First-principles data

formula & symmetry & method & remark & net magnetic moment μ [Bohr magnetons per atom] & expt. \\
\hline
Na$_2$S (disodium sulfide) & Cmce & DFT-r2SCAN & - & 0.00 & - \\
LuYO3 & Cm & DFT-r2SCAN & - & 0.00 & - \\
NaAgBr2 & R-3m & DFT-r2SCAN & - & 0.00 & - \\
Na$_3$Fe$_4$S$_6$ & Cm & DFT-r2SCAN & - & 0.00 & - \\
Rb2LuYO4 & P2/m & DFT-r2SCAN & - & 0.00 & - \\
Tl$_2$PdF$_4$ & P4/mmm & r2SCAN+rVV10 & - & 0.00 & - \\
KAu3Se2 & P-3m1 & DFT-HSE06 & - & 0.00 & - \\
LaTiI$_6$ & R3 & r2SCAN+rVV10 & the magnetic order is undecided & 0.12 & - \\
SrRuRhSi$_2$ & I$\bar{4}$m2 & DFT-r2SCAN & - & 0.00 & - \\
Tl$_2$Cd$_3$PoTe$_3$ & P$\bar{3}$m1 & r2SCAN+rVV10 & - & 0.00 & - \\
Li2MnF4 & Pc & DFT-PBE & - & 0.00 & - \\
SiH$_4$ (monosilane) & P2$_1$/c & DFT-r2SCAN & - & 0.00 & - \\
VPdSi & Pnma & DFT-r2SCAN & - & 0.00 & - \\
ZrBr & R-3m & r2SCAN+rVV10 & - & 0.00 & - \\
NaCrVF6 & P-31c & DFT-PBE & - & 0.67 & - \\
scheelite-type sodium technetate(VII) & - & DFT-r2SCAN & - & 0.00 & - \\
LuTaRu$_2$Ge$_2$ & P$\bar{6}$2m & DFT-PBE & - & 0.00 & - \\
KBaVP$_2$ & C2/m & DFT-r2SCAN & - & 0.00 & - \\
Cs$_8$Se$_3$ & Pm$\bar{3}$m & r2SCAN+rVV10 & - & 0.00 & - \\
orthorhombic gadolinium ferrite & - & r2SCAN+U & - & 0.00 & saturation moment per atom = 0.0098 μB (orthoferrite, in a saturating field, weak ferromagnetic moment of canted antiferromagnet) \\
Lu$_3$O$_4$Cl & P4/mmm & DFT-HSE06 & - & 0.00 & - \\
Sc5N4 & R-3m & DFT-r2SCAN & - & 0.00 & - \\
KBr·2H$_2$O & I$\bar{4}$2d & DFT-r2SCAN & - & 0.00 & - \\
Ba$_2$TiSnO$_6$ & Fm$\bar{3}$m & r2SCANh & - & 0.00 & - \\